- Co3 Ge2 Nb3 Si1 (P6̄): MACE-MPA-0 (machine-learned potential) lowest ω_opt(Γ) (< 0 if imaginary) 83.40 cm^-1
- cadmium gallium oxide (R3m): MACE-MPA-0 (machine-learned potential) lowest ω_opt(Γ) (< 0 if imaginary) 76.05 cm^-1
- La1 O6 Sc2 Y1 (P4/mmm): PET-OMat-S (machine-learned potential) lowest ω_opt(Γ) (< 0 if imaginary) -284.8 cm^-1
- B20 cobalt monogermanide, under 15 GPa pressure: DFT (LDA) lowest ω_opt(Γ) (< 0 if imaginary) 158.8 cm^-1
- ScInN2 (P4/mmm): WC lowest ω_opt(Γ) (< 0 if imaginary) 150.0 cm^-1
- ordered In₀.₅Ga₀.₅N (P4̄m2), under +1.8% shear between [110] and [001]: PET-OMat-S (machine-learned potential) lowest ω_opt(Γ) (< 0 if imaginary) 145.7 cm^-1
- S1 Se1 W1, 2D sheet, uniaxially strained in-plane by +2%, normal to a shortest lattice vector: DFT-PBEsol lowest ω_opt(Γ) (< 0 if imaginary) 109.4 cm^-1
- Ir1 Si2 (Fm3̄m), +2.4% [001] uniaxial strain, lateral dimensions fixed: DFT-PBEsol lowest ω_opt(Γ) (< 0 if imaginary) 252.2 cm^-1
- Mg2Ge3O8 (P63mc): SevenNet-l3i5 (machine-learned potential) lowest ω_opt(Γ) (< 0 if imaginary) 83.48 cm^-1
- hexagonal gallium monosulfide, +1.5% uniaxial deformation along [11̄00]: PBE+D3(BJ) lowest ω_opt(Γ) (< 0 if imaginary) 20.94 cm^-1, direction-averaged optical dielectric constant 6.503, orientationally averaged refractive index in the long-wavelength limit 2.550 [experimental value: unstrained GaS (P63/mmc): refractive index 2.715 (at 633 nm); unstrained GaS (hexagonal, P63/mmc): electronic permittivity 6.7 (in the basal plane)]
- Mg6 S2 Se3 Te1 (P3m1): PET-OMAD-S+D3(BJ) (machine-learned potential) lowest ω_opt(Γ) (< 0 if imaginary) 24.47 cm^-1
- HfSi5N8 (I-4): PET-OMat-S (machine-learned potential) lowest ω_opt(Γ) (< 0 if imaginary) 86.37 cm^-1
- FeAs2 (Pnnm): DFT-PBEsol lowest ω_opt(Γ) (< 0 if imaginary) 129.2 cm^-1
- ordered Ga₀.₁₂₅Al₀.₈₇₅P (Pm): GFN1-xTB (tight binding) lowest ω_opt(Γ) (< 0 if imaginary) 83.17 cm^-1
- Ti5Nb2N7 (C2/m): DFT-PBE lowest ω_opt(Γ) (< 0 if imaginary) 127.8 cm^-1
- Mo1 S2 Te2 W1 (P6̄m2), -0.8% (0001) biaxial strain: r2SCAN+rVV10 lowest ω_opt(Γ) (< 0 if imaginary) 28.21 cm^-1
- Ag2 F6 K1 V1 (Fm3̄m): SevenNet-0 (machine-learned potential) lowest ω_opt(Γ) (< 0 if imaginary) -127.6 cm^-1
- Au1 Na1 Te1 (P6₃/mmc), +1% uniaxial deformation along [0001]: DFT-PBE lowest ω_opt(Γ) (< 0 if imaginary) 14.37 cm^-1
- GeSiO4 (Cmmm), on the lattice of TiSiO4: DFT-PBEsol (remark: doubtful) lowest ω_opt(Γ) (< 0 if imaginary) 195.7 cm^-1
- tetragonal BaCu₂S₂: DFT-r2SCAN lowest ω_opt(Γ) (< 0 if imaginary) 77.60 cm^-1
- lanthanum yttriate (P3m1), -2.4% (112̄0) biaxial strain: DFT-PBE lowest ω_opt(Γ) (< 0 if imaginary) 118.7 cm^-1, direction-averaged optical dielectric constant 4.652, orientationally averaged refractive index in the long-wavelength limit 2.157
- Al3 Cu1 Ir1 Ni1 (Cmcm): DFT-PBEsol lowest ω_opt(Γ) (< 0 if imaginary) -86.16 cm^-1
- LiInSe2 (P-4m2): optB88-vdW lowest ω_opt(Γ) (< 0 if imaginary) 66.01 cm^-1
- Al1 B1 Sb2 (P4̄m2): MACE-MPA-0 (machine-learned potential) lowest ω_opt(Γ) (< 0 if imaginary) 80.83 cm^-1